At the one-shot HSE06 on r2SCAN+rVV10 orbitals and geometries level, a free-standing (001) film of 6 cation layers cut from polar orthorhombic (Pca21) ZrO2 (polar axis c, with 1 × (F⁻ added on the positive face and O replaced by F on the negative face) per 27 Å² cell) (remark: not checked against measurements) shows a γ_surf (mean of both faces, relative to the crystal and free HF and H2O at 0 K) of 0.94 J/m^2, an excess energy over the bulk monoclinic (P21/c) polymorph and free HF and H2O molecules at 0 K of 324.8 meV per cation and an energy of the parent bulk crystal relative to the bulk monoclinic (P21/c) phase of 62.4 meV per cation.